SrCaMgAsP in Cmc21, at 600 K by r2SCAN+rVV10 -> lattice thermal conductivity (k_L) 1.7 W/(m K), lattice thermal conductivity κ_pure of isotopically pure material 1.7 W/(m K), phonon thermal conductivity for a grain size of 100 nm 1.4 W/(m K), phonon thermal diffusivity D_ph 1.1 mm²/s, C_V 1.58 MJ/(m³ K), anharmonic phonon linewidth as a percentage of phonon frequency (weighted by heat capacity) 3.1
zirconium molybdenum oxide (ZrMo2O8) in No. 12, 300 K by r2SCAN+rVV10 -> lattice thermal conductivity (k_L) 2.1 W/(m K), lattice thermal conductivity κ_pure of isotopically pure material 2.1 W/(m K), phonon thermal conductivity for a grain size of 100 nm 1.9 W/(m K), phonon thermal diffusivity D_ph 0.99 mm²/s, C_V 2.16 MJ/(m³ K), anharmonic phonon linewidth as a percentage of phonon frequency (weighted by heat capacity) 5.0
SrFeP2O7 in P21/c, at 600 K by r2SCAN+U -> κ_L,a 1.5 W/(m K), κ_L,b 1.5 W/(m K), c-axis lattice thermal conductivity 1.2 W/(m K)
Ge2 In1 Na1 O6 in No. 15, 600 K by r2SCAN -> lattice thermal conductivity (k_L) 1.9 W/(m K), lattice thermal conductivity κ_pure of isotopically pure material 1.9 W/(m K), phonon thermal conductivity for a grain size of 100 nm 1.7 W/(m K), phonon thermal diffusivity D_ph 0.63 mm²/s, C_V 3.02 MJ/(m³ K), anharmonic phonon linewidth as a percentage of phonon frequency (weighted by heat capacity) 7.3
Ag1 In2 Sb1 Te2 in No. 119, 300 K by r2SCAN+rVV10 -> lattice thermal conductivity (k_L) 2.2 W/(m K), lattice thermal conductivity κ_pure of isotopically pure material 2.2 W/(m K), phonon thermal conductivity for a grain size of 100 nm 1.4 W/(m K), phonon thermal diffusivity D_ph 1.9 mm²/s, C_V 1.19 MJ/(m³ K), anharmonic phonon linewidth as a percentage of phonon frequency (weighted by heat capacity) 3.6
Ag1 Na2 O7 P2 in No. 15, 300 K by r2SCAN -> κ_L,a 1.5 W/(m K), κ_L,b 1.3 W/(m K), c-axis lattice thermal conductivity 1.8 W/(m K)
Fe3VSe4 in P-4, at 300 K by r2SCAN -> lattice thermal conductivity (k_L) 5.8 W/(m K), lattice thermal conductivity κ_pure of isotopically pure material 5.9 W/(m K), phonon thermal conductivity for a grain size of 100 nm 3.0 W/(m K), phonon thermal diffusivity D_ph 3.3 mm²/s, C_V 1.76 MJ/(m³ K), anharmonic phonon linewidth as a percentage of phonon frequency (weighted by heat capacity) 0.91
Ba3Te4O11 in P-1, at 300 K by r2SCAN -> lattice thermal conductivity (k_L) 0.77 W/(m K), lattice thermal conductivity κ_pure of isotopically pure material 0.77 W/(m K), phonon thermal conductivity for a grain size of 100 nm 0.70 W/(m K), phonon thermal diffusivity D_ph 0.43 mm²/s, C_V 1.81 MJ/(m³ K), anharmonic phonon linewidth as a percentage of phonon frequency (weighted by heat capacity) 5.2
Cd2 O4 Si1 in No. 70, 600 K by r2SCAN -> κ_L,a 1.9 W/(m K), κ_L,b 1.9 W/(m K), c-axis lattice thermal conductivity 2.5 W/(m K)
Ca1 F1 S2 Sn1 in No. 129, 600 K by r2SCAN+rVV10 (remark: metallic, and in good metals electrons carry most of the heat; the lattice part leaves out scattering by electrons, so may be too high) -> lattice thermal conductivity (k_L) 2.1 W/(m K), lattice thermal conductivity κ_pure of isotopically pure material 2.1 W/(m K), phonon thermal conductivity for a grain size of 100 nm 1.9 W/(m K), phonon thermal diffusivity D_ph 1.0 mm²/s, C_V 2.04 MJ/(m³ K), anharmonic phonon linewidth as a percentage of phonon frequency (weighted by heat capacity) 5.9
Ce1 I1 S1 in No. 61, 300 K by r2SCAN+rVV10 -> lattice thermal conductivity (k_L) 1.3 W/(m K), lattice thermal conductivity κ_pure of isotopically pure material 1.3 W/(m K), phonon thermal conductivity for a grain size of 100 nm 1.1 W/(m K), phonon thermal diffusivity D_ph 1.0 mm²/s, C_V 1.28 MJ/(m³ K), anharmonic phonon linewidth as a percentage of phonon frequency (weighted by heat capacity) 2.2
Mg-Zr-Pd-Bi compound MgZrPd2Bi2 in No. 122, 300 K by r2SCAN (remark: metallic, and in good metals electrons carry most of the heat; the lattice part leaves out scattering by electrons, so may be too high) -> lattice thermal conductivity (k_L) 4.9 W/(m K), lattice thermal conductivity κ_pure of isotopically pure material 4.9 W/(m K), phonon thermal conductivity for a grain size of 100 nm 2.6 W/(m K), phonon thermal diffusivity D_ph 2.8 mm²/s, C_V 1.76 MJ/(m³ K), anharmonic phonon linewidth as a percentage of phonon frequency (weighted by heat capacity) 0.97